Calculated properties

Zr₃FeN (space group Cmcm, #63), Al-on-Fe substitution, 1-in-6 replacement
functional: r2SCAN meta-GGA
remark: doubtful: a missing or small moment may come from starting with too little spin, or none
substitution energy E_sub: -0.84 eV

YPt₂B (space group P3₂12, #153), Al-on-Pt substitution, 1-in-18 replacement
functional: DFT (PBEsol)
remark: doubtful
substitution energy E_sub: 2.14 eV

Pb₃Sn₂S₃Te₂ (space group Cm, #8), P-on-S substitution (next to 5 Pb and 1 Sn), 1-in-9 replacement
functional: HSE06 hybrid DFT
remark: doubtful: it includes the strain energy of another functional's geometry
substitution energy E_sub: 1.63 eV

Mg₃Cd₃Zn₂Se₈ (space group P4̄, #81), Hg-on-Cd substitution (site 2 of 2), 1-in-6 replacement
functional: DFT-LDA
remark: doubtful: it includes the strain energy of another functional's geometry
substitution energy E_sub: 0.70 eV

Pd₁₃Te₃ (space group Fd3̄m, #227), Cu-on-Pd substitution (next to 1 Te), 1-in-26 replacement
functional: DFT (PBEsol)
substitution energy E_sub: 0.30 eV

HgS (mercury sulfide) (space group P4₂/mnm, #136), In-on-Hg substitution, 1-in-16 replacement
functional: HSE06 hybrid DFT
remark: doubtful: it includes the strain energy of another functional's geometry
substitution energy E_sub: -0.53 eV

Mg₂Zn₃SSe₄ (space group R3m, #160), Cd-on-Mg substitution (site 2 of 2), 1-in-8 replacement
functional: DFT (PBEsol)
substitution energy E_sub: 1.34 eV

TiSnPt2Se8 (space group P-1), Nb substituting for Pt, 1 in 4
functional: HSE06 hybrid DFT
remark: doubtful: it includes the strain energy of another functional's geometry
substitution energy E_sub: -0.64 eV